DFT results

| Formula | Symmetry | Method | Computed band gap [eV] |
|---|---|---|---|
| Mg(N3)2 | P-4n2 | HSE06 hybrid DFT | 5.42 |
| Bi₂Cl | Pnma | HSEsol | 0.43 |